Simulation summary

Q: What does HSE06 hybrid DFT give for a (1 0 1) slab of tetragonal Sc3Au2Cu [P4/mmm] (12.6 Å thick film) (remark: doubtful)?
A: The vacuum work function is 3.43 eV.

Task: estimate the HSE06 hybrid DFT result for a (0 0 1) slab of orthorhombic V3Ru [Cmcm] (8.4 Å thick film).
Answer: vacuum work function 4.71 eV

Q: What does DFT (PBEsol) give for a (1 1 0) slab of tetragonal Ti4VPd3 [P4/mmm] (10.2 Å thick film)?
A: The vacuum work function is 4.14 eV.

Task: estimate the DFT (PBEsol) result for the (001) surface of Ag8In [I4/mmm] (8.3 Å film).
Answer: vacuum work function 4.42 eV

Task: estimate the DFT (PBEsol) result for a (10-10) slab of hexagonal Cu5In [P-62m] (11.9 Å thick film).
Answer: vacuum work function 4.59 eV

Task: estimate the DFT (PBEsol) result for a (10-10) slab of trigonal HfPd3Al2 [P-3m1] (3.8 Å thick film).
Answer: vacuum work function 3.72 eV

Task: estimate the rVV10 result for a (0001) slab of hexagonal triiron silicide (Fe3Si) [P6_3/mmc] (8.1 Å thick film).
Answer: vacuum work function 4.98 eV

Task: estimate the HSE06 hybrid DFT result for a (11-20) slab of rhombohedral Sc2SbTe [R-3m] (4.1 Å thick film).
Answer: vacuum work function 3.50 eV

Task: estimate the DFT (PBEsol) result for a (11-20)-cut slab of YScAu2Ga2 (t ≈ 9 Å, outermost Au atoms replaced with Cu).
Answer: vacuum work function 4.19 eV

Q: What does r2SCAN meta-GGA give for a (1 0 0) slab of orthorhombic Ni3Al2 [Fdd2] (8.4 Å thick film)?
A: The vacuum work function is 4.79 eV.

Task: estimate the HSE06 hybrid DFT result for a (1 1 0) slab of tetragonal Ba2Ag [I4/mmm] (11.5 Å thick film).
Answer: vacuum work function 2.35 eV

Q: What does HSE06 hybrid DFT give for a (10-10) slab of hexagonal MoCr2 [P6_3/mmc] (4.1 Å thick film)?
A: The vacuum work function is 4.58 eV.